Computed values

Compound & Symmetry & Case & Method & Remark & m_e* [m0] & lab value \\
\hline
tetragonal PTO & P4mm, No. 99 & - & AM05 & doubtful: it relaxed to a cell whose proportions differ from the given one's by over 8% & 0.93 & - \\
Zr2Pb3O7 & I4/mmm, No. 139 & external pressure of 12 GPa & DFT (r2SCAN) & - & 0.42 & - \\
SnTi3O8 & C2/m, No. 12 & ε_biax = +2.4% in the (001) plane & DFT-PBE & - & 0.72 & - \\
bronze-phase titania & - & ε_biax = +1.2% in the (010) plane & GFN1-xTB (tight binding) & doubtful & 2.51 & unstrained TiO2 (anatase, I41/amd): electron mass 1 m_e (smallest effective mass, slightly oxygen-deficient) \\
Ti2ScKO6 & Amm2, No. 38 & - & PW91 & doubtful & 2.07 & - \\
GaAl5P6 & Cm & - & DFT (r2SCAN) & doubtful & 0.33 & - \\
24R-SiC & R3m & +1% biaxial strain in the (0001) plane & DFT-PBEsol & - & 0.43 & unstrained SiC (α, P63mc): electron mass 0.6 m_e (averaged effective mass) \\
TiSi4C5 & R3m & - & WC & - & 1.00 & - \\
AgLi4F5 & C2/m, No. 12 & +1.5% equibiaxial strain in (001), other strain components zero & DFT-PBEsol & - & 1.02 & - \\
MoW3O12 & Cm, No. 8 & +2.4% uniaxial deformation along [100] & DFT-PBEsol & doubtful & 0.44 & - \\
AlLuSe3 & C2/m, No. 12 & - & RPBE & - & 0.55 & - \\
K2ZnC2O6 & R-3m & - & LDA+U & - & 0.78 & - \\